Computed values

HSE06 gives rubidium hexafluorophosphate (RbPF₆) (R-3) a theoretical bandgap energy of 10.02 eV.
r2SCAN+U gives Mn₇O₈ (I4/mmm) a V/N of 11.2 Å³/atom.